Simulation summary

Calculations on monoclinic BaO8V3 (No. 11) with Boltzmann equation in r2SCAN (remark: without scattering by spins) yield a ratio of the best direction's lattice thermal conductivity to the worst's at 300 K by the Boltzmann equation in r2SCAN of 2.34, a lattice thermal conductivity in its worst direction at 300 K by the Boltzmann equation in r2SCAN of 0.90 W/(m K) and a mean lattice thermal conductivity in r2SCAN at 300 K of 1.43 W/(m K). With DFT (r2SCAN), we obtain for Cd2SiO5 (Imm2) a lattice thermal conductivity along a at 300 K by the Boltzmann equation in r2SCAN of 1.46 W/(m K), a lattice thermal conductivity along b at 300 K by the Boltzmann equation in r2SCAN of 1.28 W/(m K), a lattice thermal conductivity along c at 300 K by the Boltzmann equation in r2SCAN of 1.45 W/(m K), a free path beyond which half of the heat is carried at 300 K by the Boltzmann equation in r2SCAN of 35.2 nm, a mean lattice thermal conductivity with one isotope of each element at 300 K by the Boltzmann equation in r2SCAN of 1.40 W/(m K) and a share of the heat-carrying phonons' scattering that is by four-phonon collisions at 300 K by the Boltzmann equation in r2SCAN of 28.9 %. With r2SCAN+rVV10, we obtain for zircon-type ScAsO4 (I41/amd) a volume of 11.4 Å³/atom. Calculations on perovskite CaO3Os with DFT (r2SCAN) (remark: the magnetic order is undecided) yield a net moment of 0.00 μB/atom. Calculations on monoclinic As2Bi2K5 (No. 12) with r2SCAN+rVV10 yield a plasma frequency along a of 0.52 eV, a plasma frequency along b of 1.87 eV, a plasma frequency along c of 0.68 eV and a highest plasma frequency of any direction of 1.87 eV. With PBEsol, with HSE06's band energies, we obtain for orthorhombic Ag2Rb2SnTe4 (No. 42) a momentum relaxation time of holes of 19 fs, a hole mobility from full matrix elements, along the best axis of 52 cm²/(V s), a size of the Seebeck coefficient with 10¹⁸ holes per cm³, by that model of 460 μV/K, a holes' density-of-states mass on HSE06's bands of 0.72 mₑ, a weighted electron mobility, the mobility times the density-of-states mass to the power 3/2 of 28 cm²/(V s) and a weighted hole mobility, the mobility times the density-of-states mass to the power 3/2 of 31 cm²/(V s). Calculations on a (100)-oriented surface of tetragonal Ba4In2Se5Te2 (No. 127) with r2SCAN+rVV10 yield a surface energy of 0.53 J/m2. With r2SCAN+U, we obtain for cubic Ge3Mn2O8 (No. 212) a bulk modulus of 152 GPa. Calculations on trigonal O9Sr4Ta2 (No. 165) with DFT (r2SCAN) yield a net moment of 0.00 μB/atom. With AMSET (on r2SCAN's bands), we obtain for triclinic BrNbTe4 (No. 2) (wavelength: 355, thickness: 2000, diameter: 50, bias: 3, gap: HSE06, bands: semilocal) a mobility of electrons in the photodiode of 18.8 cm²/(V s) and a mobility of holes in the photodiode of 21.6 cm²/(V s). With hybrid DFT (HSE06), we obtain for yavapaiite-type BaHfO8P2 a calculated least direct gap of 6.92 eV and a calculated band gap with spin-orbit coupling of 6.82 eV. With DFT (r2SCAN), we obtain for a (10-10)-oriented surface of rhombohedral AlF3 a surface energy of 1.09 J/m2.